Compound	Space group	System	Functional	Remark	Result	expt.
gallium(III) sulfide (Ga2S3)	-	freestanding sheet	SCAN	-	E_vac − E_VBM 6.89 eV	-
ZrSn2S6	-	sheet	GGA-PBEsol	-	unit-cell parameter a 3.633 angstrom; lattice parameter b 19.02 angstrom; average nearest-neighbor distance 2.553 angstrom; z_max − z_min of the atomic positions 2.974 angstrom	-
half-Heusler LaPtBi	F-43m	-	GGA-PBE	-	atomic volume 28.6 Å3/atom	-
hexagonal ScAl3C3	P6_3/mmc, #194	[0001] axis strained uniaxially by -1%	r²SCAN	-	lowest optical phonon frequency at Γ (imaginary shown as negative) 51.74 cm^-1	-
trigonal YLuO3	P3m1, #156	(0001) in-plane biaxial strain of +3.6%, no out-of-plane cell relaxation	LDA (VWN)	-	theoretical lowest direct band-gap energy E_dir 3.669 eV	-
LiBiHf2O6	P4/mmm	-	GGA-PBE	doubtful	m_h* (harmonic average over directions) 1.745 m₀	-
cubic strontium titanate	-	-	GGA-PBEsol	-	theoretical lowest direct band-gap energy E_dir 2.123 eV	smallest direct gap 3.75 eV (cubic perovskite)
LaYNb2O8	C2	-	MACE-MPA-0 (machine-learned potential)	-	polycrystalline shear modulus in the Voigt-Reuss-Hill approximation 47.61 GPa; VRH Young's modulus 126.2 GPa	-